{"compound": "TaRuCoCu", "space_group": "F-43m, #216", "method": "r²SCAN+rVV10", "energy of formation [eV per atom]": -0.03}
{"compound": "SrCd2As2", "space_group": "R-3m", "method": "PET-MAD-S 1.6 (machine-learned potential)", "energy of formation [eV per atom]": -0.61}
{"compound": "ZrHf₃N₄", "space_group": "I4/mmm, #139", "method": "WC", "remark": "doubtful: it includes the strain energy of another functional's geometry", "energy of formation [eV per atom]": -2.15}
{"compound": "PtRh₄Au₄", "space_group": "I4/mmm, #139", "method": "HSE06 hybrid DFT", "remark": "doubtful", "energy of formation [eV per atom]": 0.11}